| compound | space group | case | theory | remark | result |
|---|---|---|---|---|---|
| the gas-phase dissociation GeCl3(SMe) → GeCl3 + SMe | - | - | r²SCAN-D4//ωB97X-D3(BJ) | not checked against measurements | bond dissociation energy at 0 K 2.88 eV |
| gas-phase reaction Zn(NH2)(NMe2) → Zn(NH2) + NMe2 | - | - | a collision-limit estimate on PBE0-D3(BJ) | not checked against measurements | maximum possible log10 k∞ at 200 °C, k∞ in s⁻¹ -11.4; maximum possible log10 k∞ at 300 °C, k∞ in s⁻¹ -6.2; maximum possible log10 k∞ at 400 °C, k∞ in s⁻¹ -2.5 |
| amorphous In-Ga-Zn-O (In:Ga:Zn = 5:1:6) | - | Zn atom (bonded to 4 O at 1.90 to 2.01 Å) (the higher in coupling of 2 such), defect-free, quenched sample 4 | r²SCAN | such values missed their lab check; a learned potential made the glass | C_Q(⁶⁷Zn) 14.7 MHz; electric field gradient asymmetry parameter 0.48 |
| a-SiO2 with an OH site density of 4.1 sites/nm² | - | reaction O-[C3H9Si]* + MoCp2H2 → O-MoH(C5H5)2* + [C3H9Si]H (MoCp2H2 = bis(cyclopentadienyl)dihydridomolybdenum) at a full inhibitor layer of (dimethylamino)trimethylsilane (bound by SiMe3(NMe2) + H* → SiC3H9* + C2H7N; 2.8 per nm²), 1.45 nm² cell, gas at 10 Pa | transition-state theory on HSE06-D3(BJ)//r²SCAN+rVV10 | not checked against measurements; a spectator ligand has slipped on or left its metal; one patch of a glass that a learned potential made; the slab has a lower form; with estimated vibrations | log10 of the site-normalized net reaction rate in s⁻¹ at 150 °C, with competing channels neglected -38.4; log10 of the site-normalized net reaction rate in s⁻¹ at 250 °C, with competing channels neglected -31.2; log10 of the site-normalized net reaction rate in s⁻¹ at 350 °C, with competing channels neglected -26.2 |
| diamond cubic silicon | Fd-3m | Sn–vacancy pair (Sn(Si)–V(Si)), charge +1, spin 1/2, about C2h symmetry, nucleus: Si with 3 Si at 2.34 to 2.39 Å and 1 Sn at 2.89 Å, 3.86 Å from the atom with the most spin, mean of 4 alike | DD-PBE0 on HSE06 geometries | sensitive to the k-mesh | integrated spin magnetization in the atom's Voronoi volume 0.048 electrons |
| a-In-Ga-Zn-O (In:Ga:Zn = 1:4:1) containing an O_i defect | - | at a site where it rests at charge 0 as a peroxide ion, with O bonded to In at 2.17 Å, In at 2.23 Å, and O bonded to Ga at 1.93 Å, Ga at 2.02 Å | r²SCAN | a learned potential made the glass; not checked against measurements, and a related check on crystals missed; the RPA puts such levels lower in energy; one site in one model | (0/-2) transition level below the conduction band 0.90 eV |
| reaction Ir(acac)3(g) + AlH3(N(CH3)3)(g) → IrAl(s) + 6 C2H4(g) + 3 HCHO(g) + HCN(g) + 2 CO(g) + H2O(g) | - | acac: acetylacetonate | ωB97M-V with measured sublimation enthalpies and rev-vdW-DF2's formation energy of the solid | this method missed its lab check | reaction enthalpy at 298 K 6.43 eV |
| gaseous MoMeCl5⁺ | - | doublet, rearranged, cation of: pentachloro(methyl)molybdenum | ωB97X-D3(BJ) | - | zero-point vibrational energy (ZPVE) 1.242 eV |
| the reaction Pt(CH2CHCH2)(CH2CCH2)* → Pt(CH2CHCH2)* + CH2CCH2* on Pt(111) | - | - | harmonic transition-state theory on r²SCAN+rVV10//rev-vdW-DF2 | the same calculation in rev-vdW-DF2 missed its lab check on barriers; the saddle has no imaginary mode on a rigid slab | 200 °C forward rate constant, log10(k/s⁻¹) 10.1; 300 °C forward rate constant, log10(k/s⁻¹) 10.5; 400 °C forward rate constant, log10(k/s⁻¹) 10.9; lg(k_rev/s⁻¹) at 300 °C, site-normalised, unit coverages 9.0 |
| amorphous InGaZnO4 with a low mass density of 4.75 g cm⁻³ | - | O atom (bonded to 1 In and 2 Zn; 2.91 Å from the defect) at interstitial H (charge -1; as H on metal; nearest metals Ga at 1.7 Å, Zn at 1.7 Å, Zn at 3.4 Å, In at 3.6 Å and Zn at 3.6 Å) | r²SCAN | such values missed their lab check; a learned potential made the glass; usually not the lowest form at this charge | ¹⁷O C_Q 5.01 MHz; electric field gradient asymmetry parameter 0.79 |
| free-standing (101) slab of polar orthorhombic (Pca21) Hf0.5Zr0.5O2 with 8 cation layers | - | polar axis c, Hf and Zr in alternate planes, at -1.5% biaxial strain, with 1 × (OH⁻ added on the positive face and H⁺ added on the negative face) per 36 Å² cell | r²SCAN on r²SCAN+rVV10 geometries | not checked against measurements | surface formation energy (mean of both faces, relative to the equally strained crystal and free H2O at 0 K) 1.20 J m-2; energy relative to the bulk monoclinic (P21/c) phase without strain and free H2O at 0 K 414.1 meV per cation; energy of the equally strained parent crystal relative to the unstrained bulk monoclinic (P21/c) phase 79.5 meV per cation |
| aqueous-phase OH⁻-induced scission of the silicon–nitrogen bond in SiH(NH2)2-NHSiH3 (a cluster representing hydrogen-rich nitride or polysilazane) | - | 3 further explicit waters, etchant at 1 mol/L, associative path | LC-ωPBE-D3(BJ)/SMD//B3LYP-D4 | this method missed its lab check; the change with temperature is unreliable; ωB97M-V's Si-N barriers are far below those from measured etch rates | per-bond log10 TST rate (rate in s⁻¹) for 1 M etchant at T = 80 °C 2.3 |
| the reaction NH3* → NH2* + H* on Ru(0001) precovered with 2.0 CH2CHCHCH2 per nm² | - | 1.02 nm² cell | harmonic transition-state theory on r²SCAN+rVV10//rev-vdW-DF2 | the same calculation in rev-vdW-DF2 missed its lab check on clean surfaces' barriers | 200 °C forward rate constant, log10(k/s⁻¹) 3.8; 300 °C forward rate constant, log10(k/s⁻¹) 5.5; 400 °C forward rate constant, log10(k/s⁻¹) 6.6; lg(k_rev/s⁻¹) at 300 °C, site-normalised, unit coverages 1.1 |
| *CH3C(CH3)OH → *CH3C(CH2)OH + *H over Cu(111) | - | - | optB88-vdW//rev-vdW-DF2 | the same calculation in rev-vdW-DF2 missed its lab check | activation energy (E_a) relative to the adsorbed reactant state 0.51 eV |
| isolated neutral C–Te atom pair | - | lowest electronic state found, positive if the Te end is positive | scalar-relativistic r²SCAN | - | dipole moment μ at an interatomic distance of 0.45 Å 2.79 D; dipole moment μ at an interatomic distance of 0.5 Å 2.83 D; dipole moment μ at an interatomic distance of 0.6 Å 2.23 D; dipole moment μ at an interatomic distance of 0.7 Å -2.11 D; dipole moment μ at an interatomic distance of 0.8 Å -1.72 D; dipole moment μ at an interatomic distance of 0.9 Å -1.40 D |
| amorphous In-Ga-Zn-O (In:Ga:Zn = 2:2:1) | - | Zn atom (bonded to 3 O; 3.44 Å from the defect) at interstitial H (charge -1; as H on metal; nearest metals In at 1.8 Å, In at 2.1 Å, Ga at 3.3 Å, Zn at 3.4 Å and In at 3.6 Å) | LAK on r²SCAN geometries | such values missed their lab check; a learned potential made the glass; usually not the lowest form at this charge | C_Q(⁶⁷Zn) 39.0 MHz |